Calculated properties

RPBE on r2SCAN geometries predicts that Nb(i) migration in tungsten disilicide (WSi2) (space group I4/mmm, tetragonal) (remark: not checked against measurements; may not be converged with the cell's size) has a transition-state solution energy of Nb, highest saddle, vs. elemental bulk Nb of 9.13 eV. RPBE on r2SCAN geometries gives Fe(i) migration in tantalum (Ta) (space group P4_2/mnm, tetragonal) (remark: not checked against measurements) a transition-state solution energy of Fe, highest saddle, vs. elemental bulk Fe of 2.64 eV. DFT-r2SCAN predicts that Al(i) migration in tantalum nitride (TaN) (space group P-62m, hexagonal) (remark: not checked against measurements; may not be converged with the cell's size; a lower path may be missing) has a transition-state solution energy of Al, highest saddle, vs. elemental bulk Al of 10.16 eV. DFT-r2SCAN predicts that Mn(i) migration in tungsten (W) (space group Pm-3n, cubic) (remark: not checked against measurements) has a transition-state solution energy of Mn, highest saddle, vs. elemental bulk Mn of 6.29 eV.